Computed values

Within HSE06, the Ta-Nb-Zn compound Ta3Nb2Zn (P4/mmm, tetragonal) is found to have a formation enthalpy of 0.00 eV per atom.